First-principles data

With r2SCAN meta-GGA, we obtain for Sr4H7F in #215 a bulk modulus of 41 GPa.